Computed values

We ran PBEsol on α-sodium disulfide (uniaxial ε_[112̄0] = +3%, ε_⊥ = 0) and found that its hole mass (harmonic mean over directions) is 1.001 m_e, its energy relative to the unstrained cell is 2.441 meV/atom and its uniaxial stress, positive in tension is 1.529 GPa. When Ag1 Au1 Sn3 (space group C2) is calculated with WC, the volume is 24 Å³ per atom. We ran GFN1-xTB (tight binding) on ordered In₀.₅Ga₀.₅N (space group P3m1) (under an applied pressure of 2 GPa) and found that its volume is 15 Å³ per atom. We ran r2SCAN on Ge3 P4 (space group P31c) (remark: without LO-TO splitting) and found that its top optical phonon is 402 cm⁻¹.